compound & symmetry & case & functional & remark & local magnetic moment on Mn [μB] & local magnetic moment on N [μB] \\
\hline
hexagonal Ru & P6₃/mmc & substitutional-interstitial Mn-N pair (Mn on the Ru site), 96-site supercell, 3.35 Å apart, sharing 3 host neighbours, N beside 6 Ru & r²SCAN & the functionals find different magnetic states & 3.27 & 0.01 \\